| crystal | symmetry | system | functional | substitution energy [eV] |
|---|---|---|---|---|
| LaO₆Sr₂Ta | No. 14 | substitutional Ba impurity at the La site, on 1 of 4 sublattice sites | r²SCAN | 4.71 |